First-principles data

[r²SCAN] CrFe3Ir4 (space group I4/mmm): logarithmic volume derivative of the magnetic moment = 1.19, K = 238 GPa
[r²SCAN] Co4NiIr4 (space group I4/mmm): logarithmic volume derivative of the magnetic moment = 1.05, K = 273 GPa